Calculated properties

When La3CdHg2 (space group P-3m1) is calculated with DFT (r2SCAN), the ρ_calc is 8.634 g/cm3, the mean nearest-neighbour (NN) spacing is 3.330 angstrom, the unit-cell edge length a is 5.524 angstrom, the lattice parameter c is 6.771 angstrom, the mean bond length at the Cd site for 8-fold coordination is 3.411 angstrom and the mean bond length at the Hg site for 8-fold coordination is 3.376 angstrom.
We ran DFT-PBEsol on OsAl2 (space group I4/mmm) and found that its elastic modulus C44 is 194.7 GPa, its VRH Poisson's ratio is 0.202, its longitudinal sound velocity vl (polycrystalline) is 6.409 km s⁻¹, its vt (polycrystal) is 3.915 km s⁻¹ and its Debye temperature derived from elastic moduli is 536.8 K.